* Ti (P63/mmc), Ir on Ti's site at the I2 stacking fault on (0001): r2SCAN (remark: this method missed its lab check; this method probably overstates the magnetism) change in fault energy per 1% of sites, estimated for a dilute random solid solution -20.1 mJ/m²